Within r2SCAN, a Ga atom (bonded to 4 O; 3.26 Å from the defect) at interstitial H (charge +1; as a hydroxyl; nearest metals In at 2.4 Å, In at 2.6 Å, In at 2.7 Å, Zn at 2.7 Å and In at 3.1 Å) in a-InGaZnO (In:Ga:Zn = 4:1:1) (remark: not checked against measurements; a learned potential made the glass; without the cell's charged background, about 0.2 eV higher per unit of positive charge; with the core hole its sign may differ) is found to have an initial-state Ga 1s binding-energy shift (relative to its element's mean in the defect-free film) of 0.44 eV and an initial-state Ga 1s binding-energy shift (relative to the same atom without the defect) of 0.08 eV.

gaseous RuI(CO) (name: carbonyliodoruthenium) was studied in ωB97X-D3(BJ) (remark: a ground state's spin is unsure), where its Hirshfeld charge on the Ru atom equals 0.43 e, its Hirshfeld charge on the I atom equals -0.35 e, its Hirshfeld charge on the carbonyl ligand equals -0.08 e, its Hirshfeld spin population on the Ru atom equals 2.97, its Hirshfeld spin population on the I atom equals 0.04 and its Hirshfeld spin population on the carbonyl ligand equals 0.00.

HF-induced Ge-H cleavage in GeH(GeH3)2-H (Ge cluster model, aqueous) (6 further explicit waters, etchant at 1 mol/L, direct path with no adduct) was studied in PBE0-D3(BJ)/SMD//B3LYP-D4 (remark: this method missed its lab check), where its Gibbs energy of the reactant complex relative to the separated reactants (25 °C) equals 28.3 kJ/mol, its Gibbs energy of the transition state relative to the separated reactants (Ge-F forms, Ge-H breaks and H transfer, 25 °C) equals 134.3 kJ/mol and its Gibbs energy of the product complex relative to the separated reactants (25 °C) equals 37.4 kJ/mol.

the reactant-side complex (gas-phase ligand exchange, MoOF4 + Al(CH3)3 → MoO(CH3)F3 + Al(CH3)2F) (singlet) was studied in ωB97X-D3(BJ), where its Al-F distance (bond that the reaction forms) equals 2.15 Å and its Al-F Mayer bond order (bond that the reaction forms) equals 0.17.

Tetrakis(dimethylamido)molybdenum adsorbed on a full inhibitor layer of aniline (bound by aniline → C6H6N* + ½ H2; 2.6 per nm²), less one molecule per cell, on clean molybdenum (110) surface (1.54 nm² cell) was studied in r2SCAN+rVV10 (remark: its electronic state is in doubt), where its shortest distance from the molecule's H to an inhibitor's H equals 1.93 Å, its height of the precursor's Mo above the undisturbed layer's top heavy atom equals 3.3 Å and its net Bader charge of the adsorbed molecule equals 0.11 e.

P21/c ZrO2 co-doped with 3.12% Ga and 3.12% Sc on the cation sublattice, charge-compensated by vacancies on 1.56% of O sites (stress-free, one quasi-random Zr30GaScO63 cell) was studied in HSE06 on r2SCAN+rVV10 geometries (remark: not checked against measurements), where its energy relative to the polar Pca21 phase equals -58.5 meV per formula unit.

an isolated neutral Ge–Zr atom pair (lowest electronic state found, relative to the separate atoms) was studied in scalar-relativistic MP2 (remark: not checked against measurements), where its interaction energy (0.9 Å apart) equals 229.4 eV, its interaction energy (1 Å apart) equals 148.4 eV, its interaction energy (1.1 Å apart) equals 96.80 eV, its interaction energy (1.2 Å apart) equals 63.16 eV, its interaction energy (1.3 Å apart) equals 41.15 eV and its interaction energy (1.5 Å apart) equals 16.38 eV.

Within optB88-vdW//rev-vdW-DF2, CH3N(CH2)CH2CN(CH3)CH3 adsorbed on Ni(111) (remark: the same calculation in rev-vdW-DF2 missed its lab check) is found to have a formation energy (against CH4(g), NH3(g) and H2(g)) of 5.12 eV.

Bi2Te3-type In2Te3 (r2SCAN structure) was studied in PBEsol (remark: without dispersion, so weakly bound layers or chains may lie too far apart), where its mean Fermi velocity equals 5.40 ×10⁵ m/s.

Within r2SCAN ΔSCF on r2SCAN+rVV10 geometries, a C atom (in C5MoO5; bonded to O and Mo; one of 5 alike) of reacted Mo(CO)6 (split into C5MoO5 (on Al and Ni) and CO (on Ni)) on clean NiAl(110) (coverage 1.08 per nm²) (remark: not checked against measurements; other products may be lower) is found to have a core-level C 1s binding-energy shift (relative to C bonded to O and Mo in gaseous hexacarbonylmolybdenum, after adding the adsorbate-free surface's work function) of -2.46 eV, an initial-state part of the C 1s shift (relative to C bonded to O and Mo in gaseous hexacarbonylmolybdenum, after adding the adsorbate-free surface's work function) of 0.05 eV and a final-state (screening) part of the C 1s shift (relative to C bonded to O and Mo in gaseous hexacarbonylmolybdenum, after adding the adsorbate-free surface's work function) of -2.51 eV.

an isolated neutral Si–Y atom pair (lowest electronic state found, spin-unrestricted) was studied in scalar-relativistic Hartree-Fock (remark: unlike r2SCAN's), where its net number of unpaired spins (0.2 Å apart) equals 3 and its net number of unpaired spins (1 Å apart) equals 3.

Within r2SCAN-D4//ωB97X-D3(BJ), gaseous InBr3(CO) (name: tribromo(carbonyl)indium) (remark: not checked against measurements) is found to have a vertical ionization energy of 9.85 eV, an adiabatic ionization energy of 9.67 eV, a vertical electron affinity of 0.97 eV, an adiabatic electron affinity (the anion is in loosely held pieces) of 2.30 eV and an anion vertical detachment energy (the anion is in loosely held pieces) of 3.40 eV.

Within r2SCAN+rVV10, a free-standing rutile (P42/mnm) TiO2(101) slab with 2 cation layers (bare) (remark: not checked against measurements) is found to have a mean cation Bader charge in cation layer 1 (counted from the surface, mean of both faces) of 2.28 e.

SnF2Br⁻ formation by electron attachment to gas-phase SnF3Br with loss of a neutral fluorine atom was studied in B2GP-PLYP-D3(BJ)//ωB97X-D3(BJ) (remark: not checked against measurements), where its thermochemical threshold energy at 0 K equals 0.38 eV.

Interstitial H in CuAu-I ordered InGaAs2 (P-4m2) (In and Ga in alternate (001) planes (the real alloy is mostly random), charge +1, Cs symmetry, local vibrational mode: the 2nd highest of 3, a bend or wag of H across its bond to As) was studied in r2SCAN (remark: less sure, as it changed much in a smaller cell), where its isotope shift of the harmonic wavenumber (D in place of the defect's H) equals -126.1 cm-1 and its harmonic H/D wavenumber ratio (D in place of the defect's H) equals 1.374.

Cu substituting for Ga in beta-Ga2O3 (charge 0, spin 1, on the Ga site with 6 O at a mean 2.00 Å, about Cs symmetry, nucleus: O with 2 Ga at 1.84 to 1.94 Å and 1 Cu at 1.97 Å, 1.97 Å from the atom with the most spin, mean of 2 alike) was studied in r2SCAN on HSE06 geometries (remark: in a test radical the isotropic part was over 25% off the all-electron value), where its isotropic ¹⁷O hyperfine coupling a equals -33.0 MHz and its axial ¹⁷O hyperfine coupling b (A∥ = a + 2b) equals -15.1 MHz.

Within PBE0-D3(BJ)//ωB97X-D3(BJ), the gas-phase dissociation SnF4(py) → SnF3(py) + F (py: pyridine) (remark: not checked against measurements) is found to have a bond dissociation energy at 0 K of 4.64 eV.

Within r2SCAN, interstitial H next to interstitial N in monoclinic HfO2 (P21/c) (charge +2) (remark: such values missed their lab check, which had only other elements; the frozen core may make Hf's shifts 10 to 20% too large) is found to have an initial-state Hf 4f binding-energy shift from the perfect crystal (one atom 2.4 Å from the defect's centre) of 0.77 eV, an initial-state Hf 4f binding-energy shift from the perfect crystal (one atom 2.5 Å from the defect's centre) of 0.44 eV, an initial-state Hf 4f binding-energy shift from the perfect crystal (mean over 2 atoms 3.0 Å from the defect's centre) of 0.64 eV, an initial-state Hf 4f binding-energy shift from the perfect crystal (one atom 3.2 Å from the defect's centre) of 0.32 eV and an initial-state Hf 4f binding-energy shift from the perfect crystal (one atom 3.8 Å from the defect's centre) of 0.63 eV.

Within DD-PBE0, interstitial hydrogen in amorphous indium zinc oxide (In:Zn = 1:5) (150-atom sample no. 4) (remark: a learned potential made the glass; the activation energy is too high, to judge by measurements) is found to have a long-range migration barrier from the deepest site (charge +1) of 1.13 eV.

cyclo[CH2CH2CHCHCH2CHCHCH]* + O* → cyclo[CCH2CH2CHCHCH2CHCH]* + OH* on Rh(211) was studied in RPBE//rev-vdW-DF2 (remark: not checked against measurements), where its reaction energy (each species adsorbed separately) equals -0.33 eV.

Within B2GP-PLYP-D3(BJ)//ωB97X-D3(BJ), the gas-phase dissociative electron attachment e⁻ + GeMe(OH)3 → Ge(OH)3 + CH3⁻ (remark: not checked against measurements) is found to have a thermochemical threshold energy at 0 K of 3.50 eV.

Within PBEsol, the C interstitial in face-centered cubic Pt (in the lowest form on its migration path) (remark: this method missed its lab check) is found to have an isotropic principal value of the elastic dipole (positive if it expands the crystal) of 19.7 eV.

Within PBEsol, Au4/Cu(111) (lowest form found, unreacted with the surface) (remark: the same calculation in r2SCAN+rVV10 missed its lab check; a larger cell may hold a lower, longer shape) is found to have a binding energy per atom against isolated adatoms (positive if bound) of 0.17 eV, an energy to detach one atom as an isolated adatom of 0.21 eV, an energy per atom relative to the bulk metal of 0.24 eV, a binding energy per atom against free atoms (positive if bound) of 3.49 eV and an energy to split into adsorbed clusters of 2 and 2 atoms of 0.46 eV.

Within PBE0-D3(BJ), the gas-phase reaction InF3(OH2) → InF3 + H2O (remark: this method missed its lab check) is found to have a bond dissociation enthalpy at 298 K of 91.8 kJ/mol and a reaction entropy at 298 K and 1 bar of 120 J/(mol K).

The (100) surface of Ni2Si (Pnma) (outer planes as cut: Si/Si/Ni/Ni at depths of 0.0/0.4/0.6/1.2 Å, axes: 5.0 × 3.7 × 7.0 Å) was studied in r2SCAN+rVV10//rev-vdW-DF2 (remark: not checked against measurements), where its work function equals 4.86 eV. In the lab, Ni2Si (Pnma) shows a work function of 4.94 eV.

Within ωB97M-V/SMD//B3LYP-D4, Ga-P bond breaking by OH⁻(aq) in GaP modeled as a Ga(OH)2(H2O)-PH2 cluster (3 further explicit waters, etchant at 1 mol/L, hydrolysis) (remark: this method missed its lab check; the metal has fewer neighbors than in many solids, so may react far more easily than its film; the metal may hold too few waters; ωB97M-V's barriers on metals are below measured ones) is found to have a Gibbs energy barrier at 25 °C (largest rise from the reactants or any minimum reached first) of 89.1 kJ/mol and a log10 of the Eyring rate per bond in s⁻¹ (25 °C, 1 mol/L of etchant) of -2.8.

Within PBE0-D3(BJ)//ωB97X-D3(BJ), gaseous IrCp(thf)⁻ (quartet, in loosely held pieces, anion of: (cyclopentadienyl)(tetrahydrofuran)iridium) (remark: a ground state's spin is unsure) is found to have an electronic energy of the doublet relative to the quartet of 0.13 eV.

Within rev-vdW-DF2//r2SCAN+rVV10, 1,2,4-triazole adsorbed on α-cristobalite SiO2(101) with 2.4 OSiMe3 and 2.4 OH per nm² (coverage 0.61 per nm², intact) (remark: not checked against measurements; distant slab atoms move, so it may depend on the cell's size; one of several forms of this termination) is found to have an adsorption energy (negative if bound) of -0.86 eV.

Within r2SCAN, an In atom (bonded to 5 O at 2.06 to 2.28 Å) in InGaZnO4 with an amorphous structure (defect-free, quenched sample 2) (remark: such values missed their lab check, which had only other elements; a learned potential made the glass; the sign means little, as η is near 1) is found to have a quadrupole coupling C_Q of ¹¹⁵In of 184 MHz and a field-gradient asymmetry η of 0.90.

the aqueous oxidation of the Si-H bond of Si(SiH3)(OH)2-H (a cluster model of silicon) by peracetic acid (3 further explicit waters, etchant at 1 mol/L, multistep oxidation) was studied in ωB97M-V/C-PCM//B3LYP-D4 (remark: this method missed its lab check; in ωB97M-V/SMD it lies below a neighboring minimum, so is no barrier from that side), where its Gibbs energy of the second transition state relative to the separated reactants (H transfer, 25 °C) equals 53.0 kJ/mol.

Within ωB97M-V//r2SCAN+rVV10, the reaction Al(Me2amd)* + 2 F* → Al vacancy + AlF2(Me2amd)(g) (Me2amd = N,N'-dimethylacetamidinate) at a top Al atom (originally bonded to 5 F) on five-coordinate site of α-AlF3(01-12) (1.92 nm² cell) (remark: not checked against measurements) is found to have a desorption energy of the etch product of 6.11 eV.

Within ωB97M-V/SMD//B3LYP-D4, the second transition state in the aqueous oxidation of the Si-H bond of Si(OSiH3)3-H (a cluster model of silicon's native oxide) by peracetic acid (3 further explicit waters, etchant at 1 mol/L, multistep oxidation; at this point: H-O forms, Si-H breaks, O-O breaks and H transfer) is found to have a Si-H Wiberg bond order (bond to the leaving group) of 0.57, an intrinsic atomic orbital charge on the central Si of 1.68 e and an intrinsic atomic orbital charge on the leaving H of -0.19 e.